DFT results

## Ru(acac)3* → Ru(CH$_{3}$C(O)CHC(CH$_{2}$)O)(acac)2* + H* step on ruthenium (10$\bar{1}$5) bearing 5.9 adsorbed CO per nm², 1.69 nm² cell, acac: acetylacetonate
RPBE//rev-vdW-DF2 results
remark: any barrier to entering the layer is left out
transition-state level on the energy profile, with the gas-phase reactant as zero: 2.44 eV